DFT results

r²SCAN+U run on Cu2O(SeO4) in C2/m finished: energy above the convex hull = 11 meV per atom, density = 4.69 g/cc
r2SCAN meta-GGA run on Ca2InSn3 in Cmmm finished: E_f = -0.48 eV/atom
r2SCAN meta-GGA run on Mg3PdPt2 in P4/mmm finished: V/N = 15.5 Å^3/atom
r²SCAN+rVV10 run on LiC5H3O2N4·2H2O in P1 finished: me* at 24° from a = 1.3 mₑ, effective mass mn* for electrons 13° away from [110] = 2.7 mₑ, electron effective mass along a direction 2° from the reciprocal axis c* = 31 mₑ
r²SCAN+rVV10 run on CsNaTcCl6 in P-31c finished: energy above the convex hull = 74 meV per atom, energy of cohesion = 3.44 eV/atom, density = 2.64 g/cc
r²SCAN + spin-orbit coupling run on Na3B6O10Cl in P212121 finished: r2SCAN+SOC band gap = 5.90 eV
r2SCAN meta-GGA run on ScRhCuAu in Pmmm finished: Sc 3d PDOS per atom integrated over occupied states = 1.9, mean energy of the filled scandium 3d states measured from the Fermi level = -3.27 eV, Rh 4d PDOS per atom integrated over occupied states = 8.5, mean energy of the filled rhodium 4d states measured from the Fermi level = -2.64 eV, Cu 3d PDOS per atom integrated over occupied states = 9.7, mean energy of the filled copper 3d states measured from the Fermi level = -3.20 eV
r²SCAN+rVV10 run on Ba4SnTe5 in I4/mmm finished: Pugh ratio (K/G) = 1.83, vl = 3.33 km/s, shear-wave speed cs = 1.87 km/s, mean sound speed = 2.09 km/s, ΘD = 180 K, κ_min = 0.33 W m-1 K-1